[r²SCAN+D4] InGa2AlAs4 [Amm2], uniaxial strain ε = -1% along [100]: volume = 23.8 Å3/atom